Calculations on a Ti-for-Al substitution (site 1 of 2) in Al2In4P5As (space group Pmm2, no. 25) (1 out of 4) with vdW-DF-cx yield a maximum site-projected spin moment of 0.905 Bohr magnetons.

Calculations on a vanadium-for-Nb substitution in NiMoNb2 (space group P4/mmm, no. 123) (1 out of 16) with r2SCAN meta-GGA yield a lattice parameter along the a axis of 3.205 Å, a c-axis lattice parameter of 6.003 Å, a mean dopant-site bond length (CN = 14) of 2.812 Å and a ΔV/V (per-atom volumes) of -0.773 %.